Simulation summary

The V_{Pt}[0] defect (4-fold site) in As₂BaPt₂ (space group I4/mmm, #139) (30-atom cell) was studied in LDA, where its electronic DOS in a window of about ±0.4 eV centered on the Fermi energy equals 0.371 states/eV per atom.
Within r2SCAN, Hf₂N₄ScZr (space group P2/m, #10) is found to have an electronic DOS in a window of about ±0.4 eV centered on the Fermi energy of 0.281 states/eV per atom.
Within LDA, the Cl_{Se} defect (next to 3 Pt) in NiPt₃Se₈ (space group R3̄m, #166) (1 in 32) is found to have an electronic DOS in a window of about ±0.4 eV centered on the Fermi energy of 0.301 states/eV per atom.
Within PBEsol, the Co_{Pt} defect in AuLa₂PtZn₄ (space group Amm2, #38) (1 in 4) is found to have an electronic DOS in a window of about ±0.4 eV centered on the Fermi energy of 0.560 states/eV per atom.
The V_{Yb}[0] defect in AuNi₄Yb (space group F4̄3m, #216) (24-atom cell) was studied in AM05 (remark: 4f moments left out), where its electronic DOS in a window of about ±0.4 eV centered on the Fermi energy equals 1.490 states/eV per atom and its largest atomic spin magnetic moment equals 0.000 μB.
FLaPRh (space group P4/nmm, #129) was studied in r2SCAN+D3(BJ)-ATM+SOC, where its electronic DOS in a window of about ±0.4 eV centered on the Fermi energy equals 0.457 states/eV per atom.
Au₃Ga₄PdY₂ (space group P4̄m2, #115) was studied in PBEsol, where its electronic DOS in a window of about ±0.4 eV centered on the Fermi energy equals 0.480 states/eV per atom.
Substitutional vanadium on the chromium site in C₂CrSc₂ (space group C2/m, #12) (1 in 6) was studied in LDA, where its electronic DOS in a window of about ±0.4 eV centered on the Fermi energy equals 0.631 states/eV per atom.